We ran RPA@r2SCAN on ordered Sn0.5Ge0.5Te [#6] and found that its GeTe–SnTe mixing energy (P3m1 endmembers as reference) is 9.877 meV per atom.